DFT results

r²SCAN+rVV10 gives HgLu$_2$S$_4$ (space group Fd$\bar{3}$m, #227) a volumetric mass density of 6.72 g/cm3, a ΔE vs. competing phases of -3 meV per atom and a cohesive energy of the solid of 4.91 eV atom⁻¹.

GGA-PBE gives a Σ5(210) Cu boundary containing P solute an interface separation work (W$_{sep}$) of 2.15 J m-2, a grain boundary segregation energy of -0.859 eV per solute and an E$_{seg}$ (weakest-bound solute) of -0.859 eV.

r²SCAN predicts that PdRaP (space group P$\bar{6}$m2, #187) has an average volume per atom of 25.8 Å³/atom.

HSE06 gives YBi3O4Cl4 (space group Pmm2) a computed min. direct gap of 3.80 eV.

r²SCAN predicts that Rh$_3$Sc$_2$Si$_5$ (space group P4/mnc, #128) has a volumetric mass density of 5.95 g/cm3, a ΔE vs. competing phases of 35 meV per atom, a cohesive energy of the solid of 5.67 eV atom⁻¹ and a total DOS at the Fermi energy of 0.21 per eV per atom.

HSE06 gives AgLuTe$_2$ (space group P3m1, #156) a computed band gap E$_g$ of 1.84 eV.

r²SCAN gives NpPuO6 (space group P-1) a maximum local moment m$_{max}$ of 1.78 Bohr magnetons, a volume magnetization μ$_{0M}$ of 0.08 T and an energy by which FM order is favored over the best competing order of -7 meV per magnetic atom.

Experiment gives AlLi3H6 (R-3) a density of 1.02 g/cm³. r²SCAN gives AlLi$_3$H$_6$ (space group R$\bar{3}$, #148) a volumetric mass density of 1.03 g/cm3, a ΔE vs. competing phases of -31 meV per atom and a cohesive energy of the solid of 2.57 eV atom⁻¹.